Simulation summary

PBEsol run on Ir3Li3Si2SnTi3 (No. 44) finished: transverse wave speed cT in a polycrystalline solid = 3.145 km s⁻¹, Debye temperature derived from elastic moduli = 435.3 K
HSE06 run on ordered AlAs0.5Sb0.5 (No. 115) finished: transverse wave speed cT in a polycrystalline solid = 3.076 km s⁻¹, Debye temperature derived from elastic moduli = 343.5 K
PBEsol run on HIRb2Se (No. 11) finished: transverse wave speed cT in a polycrystalline solid = 1.167 km s⁻¹, Debye temperature derived from elastic moduli = 117.6 K
PET-OMAD-S (machine-learned potential) run on ordered Hf1.5Ti1.5In (No. 21) finished: transverse wave speed cT in a polycrystalline solid = 2.317 km s⁻¹, Debye temperature derived from elastic moduli = 286.8 K
PBEsol run on ScInTeS5 (P1) finished: transverse wave speed cT in a polycrystalline solid = 1.584 km s⁻¹, Debye temperature derived from elastic moduli = 174.1 K
PBEsol run on Cd2Si2PSb3 (C2) finished: transverse wave speed cT in a polycrystalline solid = 2.272 km s⁻¹, Debye temperature derived from elastic moduli = 251.0 K
PBEsol run on Lu4N2SSeTe (No. 8) finished: transverse wave speed cT in a polycrystalline solid = 2.223 km s⁻¹, Debye temperature derived from elastic moduli = 266.2 K
PBEsol run on Mg4N6NbTa (No. 8) finished: transverse wave speed cT in a polycrystalline solid = 2.991 km s⁻¹, Debye temperature derived from elastic moduli = 424.1 K